DFT results

Crystal & System & Method & Remark & Result \\
\hline
SiCl$_{4}$* → SiCl$_{3}$* + Cl* on Ru/Si-terminated CsCl-type RuSi(110) with 6.2 Cl/nm² preadsorbed & 0.97 nm² cell & harmonic transition-state theory on RPBE//rev-vdW-DF2 & the search may have missed a lower arrangement of the layer; may be too fast, as any rise to the separated fragments isn't counted; DFT didn't follow the whole path; the reactant is unbound in this method, so this means little & log10(k$_{f}$/s⁻¹) at 200 °C -19.1; log10(k$_{f}$/s⁻¹) at 300 °C -13.7; log10(k$_{f}$/s⁻¹) at 400 °C -9.9 \\
reaction Ru(C6H6)(chd)* → Ru(C6H6)* + chd* on Ru(10-15) precovered with 11.8 H per nm² & 1.69 nm² cell, chd: 1,3-cyclohexadiene & harmonic transition-state theory on r2SCAN+rVV10//rev-vdW-DF2 & the same calculation in rev-vdW-DF2 missed its lab check on clean surfaces' barriers; an adsorbate's ring lies on the surface, and has nearly left its metal; DFT didn't follow the whole path; may be too fast, as any rise to the separated fragments isn't counted & log10(k$_{f}$/s⁻¹) at 200 °C 8.0; log10(k$_{f}$/s⁻¹) at 300 °C 9.0; log10(k$_{f}$/s⁻¹) at 400 °C 9.7 \\
the reaction Al(CH3CH(CH2)CH3)2* + Ni(tmeda)Cl2* → Al(CH3CH(CH2)CH3)2Cl* + Ni(tmeda)Cl* on Al-terminated NiAl(100) & tmeda: tetramethylethylenediamine & harmonic transition-state theory on r2SCAN+rVV10//rev-vdW-DF2 & the same calculation in rev-vdW-DF2 missed its lab check on barriers; the saddle has no imaginary mode on a rigid slab; the barrier may be far too high, as the path may not begin at the reactant's lowest pose & log10 of the forward reaction rate per site in s⁻¹ at unit coverages and 200 °C 1.5; log10 of the forward reaction rate per site in s⁻¹ at unit coverages and 300 °C 3.8; log10 of the forward reaction rate per site in s⁻¹ at unit coverages and 400 °C 5.3; base-10 logarithm of the per-site reverse rate constant in s⁻¹ at 300 °C and unit coverages 3.6 \\
the reaction Pt(CH3)2(cod)* → Pt(CH2)(CH3)(cod)* + H* on Pt(111) & cod: 1,5-cyclooctadiene & harmonic transition-state theory on r2SCAN+rVV10//rev-vdW-DF2 & the same calculation in rev-vdW-DF2 missed its lab check on barriers; it probably has a faster way to split & log10(k$_{f}$/s⁻¹) at 200 °C 6.2; log10(k$_{f}$/s⁻¹) at 300 °C 7.4; log10(k$_{f}$/s⁻¹) at 400 °C 8.3; log10 of the reactive sticking coefficient at 300 °C 0.0 \\